* beta-Si₃N₄, carbon interstitial defect (Cᵢ), net spin 1 μB at charge +3 and 0 μB at charge +2, in a metastable form at charge +2: DD-r2SCAN generalised configuration coordinate offset ΔQ between the +3 and +2 charge states 1.56 amu^½ Å, max. atomic displacement, +3/+2 0.22 Å
* freestanding (001)-oriented nonpolar Pbcn Hf₀.₅Zr₀.₅O₂ thin film with a thickness of 4 cation layers, indexed on a 5.0 × 5.7 × 5.2 Å cell, Hf and Zr in alternate planes, bare: r2SCAN+rVV10 (remark: not checked against measurements) tensile surface stress along the 4.95 Å in-plane lattice vector (compression negative) 1.09 N/m, in-plane surface stress normal to the 4.95 Å lattice vector (positive = tensile) -1.61 N/m, surface shear stress magnitude along the 4.95 Å cell vector 0.02 N/m
* amorphous oxide with a metal composition of In:Ga:Zn = 1:3:6, Zn atom (bonded to 4 O; 3.70 Å from the defect) at an O vacancy holding one H (charge +1; as H on metal; the missing O was bonded to 2 Ga and 2 Zn; nearest metals Ga at 1.9 Å, Zn at 2.1 Å, Zn at 2.5 Å, Ga at 3.0 Å and Zn at 3.1 Å): r²SCAN (remark: such values missed their lab check; a learned potential made the glass) C_Q (e²qQ/h) of ⁶⁷Zn -12.2 MHz, electric field gradient asymmetry parameter 0.69
* InGaZnO₄ in a low-density amorphous state at 5.24 g/cm³, H atom (neighbours Zn at 1.81 Å (which has 3 O), In at 1.97 Å (4 O); nearest O at 2.79 and 2.97 Å) at an O vacancy holding one H (charge +1; as H on metal; the missing O was bonded to 1 In, 1 Ga and 1 Zn; nearest metals Zn at 1.9 Å, In at 2.2 Å, Zn at 2.7 Å, Ga at 2.9 Å and In at 3.2 Å): r²SCAN (remark: such values missed their lab check, which had only other elements; a learned potential made the glass) ²H C_Q 0.053 MHz, electric field gradient asymmetry parameter 0.08
* OH/H-terminated Si(100)-(2×1) (one of each per dimer, all OH on the same side of the dimer row), band of the symmetric C-H stretch of CH2 bonded to C and N (the lower in wavenumber of 2 such; one mode per cell) at the reacting site after the step O-H* + Hf(NEtMe)4 → O-Hf(NEtMe)3* + HNEtMe, 1.2 nm² cell: GGA-PBEsol (remark: the product may have lower forms) harmonic frequency 2851 cm-1
* the reaction MoOBr2* → MoBr2* + O* on Mo(110): harmonic transition-state theory on RPBE//rev-vdW-DF2 (remark: the saddle has no imaginary mode on a rigid slab; the barrier may be too low, as DFT didn't follow the whole path) log10(k_1/s⁻¹), forward step, T = 200 °C 12.3, log10(k_1/s⁻¹), forward step, T = 300 °C 12.3, log10(k_1/s⁻¹), forward step, T = 400 °C 12.3, log10(k_rev/s⁻¹) at 300 °C, per site at unit coverages 4.1
* MoSi₂ [No. 139], C11b structure: r²SCAN Bader charge of Mo (on the site beside 10 Si) 0.11 e, Bader charge of Si (on the site beside 5 Si and 5 Mo) -0.06 e
* a free-standing (011) film of 8 cation layers cut from polar orthorhombic (Pca21) ZrO2, polar axis c, with 1 × (F⁻ added on the positive face and O replaced by F on the negative face) per 38 Å² cell: one-shot HSE06 on r2SCAN+rVV10 orbitals and geometries (remark: this method missed its lab check; the k-mesh can miss a band edge) IE from the bulk valence band edge (P⁺ face) 9.24 eV, ionisation energy from the bulk band edge (polarisation's negative face) 7.28 eV
* Si₂N₂O [No. 36], nitrogen vacancy (VN), charge 0, spin 1/2, about C1 symmetry, nucleus: Si with 1 O at 1.62 Å and 3 N at 1.72 to 1.73 Å, 3.04 Å from the atom with the most spin: HSE (remark: a lower, rearranged state exists; the state is in doubt; the isotropic part lacks core polarization) isotropic part of the ²⁹Si hyperfine tensor -27.0 MHz, A_dip(²⁹Si) (A∥ = A_iso + 2A_dip) -1.83 MHz
* 8-formula-unit CaTiO₃ perovskite supercell with 5 Sn substituted for Ti, one quasi-random cell, stress-free, space group P1: GGA-PBEsol (remark: not checked against measurements) softest optical mode frequency at Γ (40 atoms per cell, LO-TO splitting not included) 89 cm-1, max. optical phonon freq. at Γ (40-atom cell, no NAC) 748 cm-1
* amorphous SiO₂ with 4.1 OH/nm², TaCl5 adsorbed, 1.45 nm² cell, gas at 10 Pa: transition-state theory on r2SCAN+rVV10 (remark: not checked against measurements; one patch of a glass that a learned potential made; the slab has a lower form) lg θ_eq for molecular adsorption at 250 °C, with no reactions considered -2.7
* B on S's site in free-standing monolayer 1T-HfS2: r2SCAN+rVV10 with spin–orbit coupling (remark: depends on the cell's size; one charge is never the lowest in HSE06 (negative U); such values missed their lab check) (-1/0) charge transition level above the VBM 1.67 eV, (-1/0) charge transition level below the CBM -0.11 eV, vacuum-aligned ε(0/-1) -4.97 eV
* TaSi₂ [No. 180], Sc substituting for Ta at the (0001) stacking fault, with a shift of 1/6[2-1-10]: r²SCAN Bader charge of Sc at the site nearest the fault plane 1.39 e, d_NN(Sc), site closest to fault plane 2.653 Å, scandium Bader net charge away from the fault (bulk-like site) 1.37 e, Sc nearest-neighbour distance far from the fault plane 2.619 Å, relaxation volume far from the fault 4.0 Å^3
* Co(CO)(NO)* → Co(CO)* + NO* on Co/Si-terminated CoSi₂(110): rev-vdW-DF2 (remark: this method missed its lab check) forward barrier E_a,fwd, referenced to the adsorbed reactant 0.11 eV
* gas-phase reaction CH3C(NH)NH2 → CH3CN + NH3: ωB97M(2)//PBE0-D3(BJ) (remark: not checked against measurements) 298 K enthalpy of reaction 25.1 kJ/mol
* N replacing O in the TiN(001) / a-Ta₂O₅ / TiN(001) stack, 2.1 Å from the electrode's outer plane at interface 1, at a site bonded to 2 Ta + 1 Ti, 8.6×10¹³ per cm²: r²SCAN (remark: one site in one model; not checked against measurements) ΔE_f at the gate-electrode Fermi level, N₂ and O₂ molecules as references 2.58 eV
* RhAl (CsCl prototype), Σ3 (112)[1-10] symmetric tilt grain boundary, Ti on Al site, one solute atom per 0.87 nm²: RPBE (remark: not checked against measurements) E_seg at the most stable segregation site, relative to a substitutional site in bulk RhAl (negative if bound) -0.19 eV
* F⁻-induced Ge–Sn bond scission in the GeSn model cluster Ge(OH)₃-SnH₃ in water, 3 further explicit waters, etchant at 1 mol/L, associative path: ωB97M-V/SMD//B3LYP-D4 (remark: this method missed its lab check) activation free energy at 25 °C (largest rise from the reactants or any earlier minimum) 108.1 kJ/mol, base-10 logarithm of the per-bond Eyring rate in s⁻¹ at 25 °C and an etchant concentration of 1 mol L⁻¹ -6.1, log_10 of the second-order transition-state theory rate constant per bond in M⁻¹ s⁻¹ (25 °C, dilute limit) -6.1
* amorphous In-Zn-O with In:Zn = 1:3, O atom (neighbours Zn at 1.90 Å (which has 3 O), Zn at 1.96 Å (4 O), Zn at 1.97 Å (4 O), Zn at 2.19 Å (5 O); 3.84 Å from the defect) at an O vacancy holding one H (charge 0; as H on metal; the missing O was bonded to 2 In and 2 Zn; nearest metals Zn at 2.0 Å, In at 2.1 Å, In at 2.4 Å, Zn at 3.0 Å and Zn at 3.1 Å): r²SCAN (remark: a learned potential made the glass; this form is never the stable one in HSE06) s contribution to the local spin moment in the PAW sphere 0.004 electrons, p component of the local spin magnetization in the PAW sphere 0.063 electrons
* ZrO₂ in the monoclinic P21/c phase with cation-site fractions of 6.25% Y and 3.12% Ce and a compensating O-site vacancy fraction of 1.56%, stress-free, one quasi-random Zr29Y2CeO63 cell: HSE06 on r2SCAN+rVV10 geometries (remark: not checked against measurements) energy relative to the polar o-phase (Pca2_1) -41.9 meV per formula unit
* BBB* on Al/Co-terminated CoAl(110): rev-vdW-DF2 net Bader charge of the adsorbate -1.10 e, ΔWF on adsorption, 0.91 nm² per adsorbate 0.34 eV, highest harmonic vibrational frequency of the adsorbate 1210 cm-1
* ScAl7N8 [Cm], interstitial Cr, an ordered alloy: r2SCAN with HSE06 band edges (remark: a lower state may be missing; an unsure finite-size correction) ZPL (e⁻ capture at q = +3) 2.86 eV, d_FC (electron capture, initial charge state +3) 0.73 eV, average vibrational quantum for electron capture by a centre of charge +3 61 meV, classical nonradiative multiphonon (NMP) barrier for electron capture in charge state +3 1.56 eV, PL FWHM (300 K, electron capture, initial charge +3) 0.55 eV
* aqueous conversion of [Ti(C6H5O7)(OH)3]²⁻ (distorted octahedral, singlet, ligand bound by 1 alcohol O and 2 carboxyl O, protonated at carboxyl O) to [Ti(C6H4O7)(OH)2(H2O)]²⁻ (octahedral, singlet, ligand bound by 1 alcohol O and 2 carboxyl O), balanced by liquid water; ligand, in any protonation state: citrate: PBE0-D3(BJ)/SMD//B3LYP-D4 with no outer waters (remark: not checked against measurements) standard Gibbs energy difference (products − reactants) at 25 °C 22.1 kJ/mol
* clean W(110), reaction [C6H5N3]* + Mo(CO)6 → [C6H5N3]Mo(CO)5* + CO at a full inhibitor layer of benzotriazole (bound by benzotriazole → C6H5N3*; 2.0 per nm²), 1.48 nm² cell: r2SCAN+rVV10 length of the reacting Mo–N bond in the transition-state structure 2.94 Å, length of the reacting Mo–C bond in the transition-state structure 2.81 Å
* amorphous ZrO₂ with one added Na atom, Fermi level at mid-gap: r2SCAN+rVV10 on r2SCAN geometries (remark: not checked against measurements; a learned potential made the glass) thermodynamically stable charge state 1 e
* aluminum–gallium neutral-atom pair in isolation, lowest electronic state found, spin-unrestricted: scalar-relativistic r2SCAN mean-square total spin ⟨S²⟩ at a distance of 1.8 Å 2.04, mean-square total spin ⟨S²⟩ at a distance of 2 Å 2.03, mean-square total spin ⟨S²⟩ at a distance of 2.2 Å 2.02
* bare TiN(100), reaction [C5H7O2]* + Mo(C6H6)2 → [C5H7O2]Mo(C6H6)* + C6H6 at a full inhibitor layer of acetylacetone (enol) (bound by Hacac → C5H7O2* + ½ H2; 3.4 per nm²), 1.78 nm² cell: rev-vdW-DF2//r2SCAN+rVV10 (remark: not checked against measurements; a structure isn't fully relaxed) reaction energy before product desorption, relative to the separated reactants 1.02 eV, ΔE, separated reactants → separated products 1.34 eV
* rhodium–xenon neutral-atom pair in isolation, lowest electronic state found, spin-unrestricted: scalar-relativistic r2SCAN mean-square total spin ⟨S²⟩ at a distance of 0.35 Å 0.77, mean-square total spin ⟨S²⟩ at a distance of 0.4 Å 0.76, mean-square total spin ⟨S²⟩ at a distance of 0.45 Å 0.75, mean-square total spin ⟨S²⟩ at a distance of 0.5 Å 0.75, mean-square total spin ⟨S²⟩ at a distance of 0.6 Å 0.75, mean-square total spin ⟨S²⟩ at a distance of 0.7 Å 0.76
* bare Cu2O(111), ordered monolayer of the thiol C11H24OS (R-SH → RS* + H*, R = 11-hydroxyundecyl, H* on a surface anion): optB88-vdW on rev-vdW-DF2 geometries (remark: this kind of calculation missed its lab check; a non-stoichiometric surface may be more stable; at one density or more, the molecules pull a cation off the surface, and may etch it; at one density or more, includes a rearrangement of the surface) grafting density that minimizes the energy per molecule (candidates 3.23 and 4.84) 4.84 molecules/nm²
* NiSi(010) (clean surface, Pnma indexing, b = shortest axis), surface Si atom (bonded to 4 Ni and Si, and to P of the adsorbate; 0.1 Å above the adsorbate-free surface's top heavy atom; one of 2 alike) beside reacted PCl3 (split into Cl2P (on Ni and Si) and Cl (on Si)), coverage 0.89 per nm²: r2SCAN+rVV10 (remark: the thin slab distorts; the surface is metastable, as it has a lower form; other products may be lower) length of the shortest silicon–nickel bond 2.26 Å, maximum bond distance r_max(Si–Ni) 2.43 Å, Si-Si bond distance 2.46 Å, silicon–phosphorus bond distance to the adsorbate 2.34 Å
* bare rutile GeO2(110), etch step HBr(g) → Br (on 1 Ge) + H (on 1 O) (HBr splitting its H-Br bond, starting over Ge and O), 1.07 nm² cell: RPBE//r2SCAN+rVV10 (remark: not checked against measurements; sensitive to the slab's thickness) reaction energy from separated reactants to product -0.98 eV
* zinc blende GaAs, chlorine incorporated on the arsenic sublattice (ClAs), charge +2: r²SCAN Cl–Ga distance to the 4 nearest Ga neighbors 2.74 Å